{"compound": "orthorhombic Ni4InSb", "space_group": "Cmcm", "method": "r2SCAN meta-GGA", "K_0 [GPa]": 154}
{"compound": "cubic VPd6Au", "space_group": "Fm-3m", "method": "r2SCAN meta-GGA", "K_0 [GPa]": 176}
{"compound": "monoclinic NaGe3SbTe5", "space_group": "Cm", "method": "r2SCAN+rVV10", "K_0 [GPa]": 31}
{"compound": "BeGa2S4", "space_group": "I-4", "method": "DFT (PBEsol)", "K_0 [GPa]": 57}